pyrite-type CdSe2, gap: HSE06, wavelength: 589, thickness: 500
functional: r2SCAN+rVV10
calculated Kane energy at the minimum direct band gap: 0.02 eV

zircon-type YAsO4 (I41/amd), (100) surface
functional: band alignment (HSE06, as a correction to r2SCAN)
HSE06 CBO vs. GaAs: 1.06 eV
valence-band discontinuity ΔE_v seen by holes from GaAs (HSE06 hybrid functional): 3.77 eV
minimum carrier injection barrier from GaAs at the lowest-energy surface in HSE06: 1.06 eV